Computed values

| crystal | space group | method | shear modulus [GPa] | E-modulus [GPa] |
|---|---|---|---|---|
| Y3Zr2Sn2Sb | Cmcm, orthorhombic | r²SCAN | 53 | 132 |
| Ca2Lu6Hf2Te15 | P-1, triclinic | r²SCAN | 16 | 39 |
| Lu2Te3 (lutetium sesquitelluride) | C2/m, monoclinic | r2SCAN+D4 | 17 | 42 |
| Na6MgCd8Al8P16 | P1, triclinic | r²SCAN | 29 | 72 |
| V4Ni12Cu3Zn | P21/m, monoclinic | r²SCAN | 90 | 237 |
| LuCuHfS4 | P4122 | r²SCAN | 38 | 99 |
| LaHf2NbN4 | R-3m, rhombohedral | r²SCAN | 148 | 365 |
| HfMoCo2Si2 | Cmc21, orthorhombic | r2SCAN+rVV10 | 137 | 342 |
| Ba2SnTe4 | Ama2, orthorhombic | r2SCAN+rVV10 | 12 | 31 |
| ordered Sn0.125Ge0.5Si0.375 | P63mc, hexagonal | r2SCAN+rVV10 | 55 | 133 |
| Sc8ThN9 | P-31m | r²SCAN | 140 | 341 |
| NaCa4B3N6 | Im-3m | r2SCAN+rVV10 | 53 | 133 |
| Sr7Pd5Pt12 | P-43m, cubic | r²SCAN | 49 | 130 |
| RbHf2Zr2N5 | R3m, rhombohedral | r²SCAN | 102 | 257 |
| SrTh2BiSb2 | P-3m1, trigonal | r2SCAN+rVV10 | 32 | 82 |
| La8Mo8O35 | P-1, triclinic | r2SCAN+U | 39 | 101 |
| GaVO3(OH)2 | P-1, triclinic | r2SCAN+rVV10 | 32 | 81 |
| Hg2Cd5Zn2Te3Se6 | C2, monoclinic | r2SCAN+rVV10 | 16 | 44 |
| BaPdIn2 | Cmcm, orthorhombic | r²SCAN | 22 | 56 |
| Zr5Cd4 | P4/mmm, tetragonal | PBEsol | 34 | 91 |
| NaCa3RuO6 | R-3c | r²SCAN | 63 | 159 |
| Cs3Ga13As10 | R-3, rhombohedral | PBEsol | 30 | 74 |
| Na2SrMg(PO4)2 | C2/c, monoclinic | r²SCAN | 57 | 141 |
| Ag3VS4 | P-43m, cubic | r2SCAN+rVV10 | 6 | 19 |
| Cu2WO4 | C2 | r²SCAN | 33 | 85 |
| Li24CuZn7P4 | P3m1, trigonal | PBEsol | 29 | 70 |
| AgMo2O7 | P-1, triclinic | r2SCAN+U | 19 | 50 |
| Ni2V2O7 | P21/c | r2SCAN+rVV10 | 61 | 156 |
| ZrTeF2 | P4/nmm, tetragonal | r²SCAN | 56 | 140 |
| monoclinic Nb6C5 | - | r²SCAN | 169 | 412 |
| Ba4PdPt3Si4 | R3, rhombohedral | r²SCAN | 30 | 80 |
| K3Pd8Hg | Cm, monoclinic | r²SCAN | 32 | 85 |